First-principles data

Within r2SCAN+rVV10, Cr2AlC MAX phase (P63/mmc) is found to have a mass density of 5.31 g/cm3, an energy relative to the most stable decomposition products of -16 meV per atom, an E_coh of 4.88 eV atom⁻¹ and a total density of states (TDOS) at E_F of 0.44 per eV per atom. As measured, it has a density of 5.24 g/cm³ (theoretical density from lattice parameters).
orthorhombic Cs2AgSb (Cmcm, no. 63) (non-spin-polarized) was studied in DFT (r2SCAN), where its mass density equals 4.84 g/cm3 and its E_coh equals 2.20 eV atom⁻¹.
Within DFT (r2SCAN), cubic YbZrF6 (Fm-3m, no. 225) is found to have a mass density of 3.95 g/cm3, an energy relative to the most stable decomposition products of 30 meV per atom and an E_coh of 5.66 eV atom⁻¹.
Within DFT (r2SCAN), cubic GdMg3Hg4 (Im-3m, no. 229) is found to have a mass density of 9.59 g/cm3, an energy relative to the most stable decomposition products of 64 meV per atom, an E_coh of 1.67 eV atom⁻¹ and a total density of states (TDOS) at E_F of 0.42 per eV per atom.